Simulation summary

| formula | space group | theory | result |
|---|---|---|---|
| ordered InAs0.75P0.25 | P-43m | r2SCAN+rVV10 | arsenic 4p band centre (filled states only, valence band top at zero) -2.51 eV; number of 3p electrons per phosphorus atom in filled states 3.8; phosphorus 3p band centre (filled states only, valence band top at zero) -2.78 eV |
| TiIn3Mg2S8 | R-3m | DFT-r2SCAN | sulfur 3p band centre (filled states only, valence band top at zero) -3.26 eV |
| GaIn3K2I6 | C2/m | r2SCAN+rVV10 | gallium 4s band centre (filled states only, valence band top at zero) -3.78 eV; number of 4p electrons per gallium atom in filled states 1.0; number of 5p electrons per iodine atom in filled states 5.4; iodine 5p band centre (filled states only, valence band top at zero) -2.17 eV |
| CsGdMgSe3 | Cmcm | r2SCAN+rVV10 | selenium 4p band centre (filled states only, valence band top at zero) -1.44 eV |
| TaAgCs2S4 | Fddd | r2SCAN+rVV10 | sulfur 3p band centre (filled states only, valence band top at zero) -1.98 eV |
| GaFe2Cl8 | Cm | r2SCAN+U+rVV10 | chlorine 3p band centre (filled states only, valence band top at zero) -2.82 eV |
| PuKTe4 | P4/nbm | r2SCAN+rVV10 | tellurium 5s band centre (filled states only, valence band top at zero) -10.75 eV; number of 5p electrons per tellurium atom in filled states 4.3; tellurium 5p band centre (filled states only, valence band top at zero) -2.31 eV |
| MnTlLi2Cl6 | P-1 | r2SCAN+U+rVV10 | chlorine 3p band centre (filled states only, valence band top at zero) -2.48 eV |
| Lu5KS8 | C2/m | r2SCAN+rVV10 | sulfur 3p band centre (filled states only, valence band top at zero) -1.86 eV |
| Cu2AuPSe4 | I-42m | DFT-r2SCAN | selenium 4p band centre (filled states only, valence band top at zero) -4.15 eV |
| NiTlAsBr6 | P312 | r2SCAN+U+rVV10 | arsenic 4s band centre (filled states only, valence band top at zero) -9.63 eV; number of 4p electrons per arsenic atom in filled states 2.4; number of 4p electrons per bromine atom in filled states 5.3; bromine 4p band centre (filled states only, valence band top at zero) -2.15 eV |
| Cu2AgPSe4 | I-42m | DFT-r2SCAN | selenium 4p band centre (filled states only, valence band top at zero) -3.82 eV |